First-principles data

P substituting for Si at the Σ5 (310)[001] symmetric tilt grain boundary in fluorite CoSi2 (one solute atom per 0.89 nm²) was studied in RPBE (remark: not checked against measurements), where its E_seg at the most stable segregation site, relative to a substitutional site in bulk CoSi2 (negative if bound) equals -0.56 eV.